Formula & Symmetry & System & expt. & Functional & Calculated E$_{g}$^dir [eV] \\
\hline
orthorhombic ZrI$_{2}$ & #31 & 2D form, 2-layer & bulk ZrI2 (β (WTe2 type), Pmn21): band gap 0.1 eV (approximate, electrical) & HSE06@PBE & 0.841 \\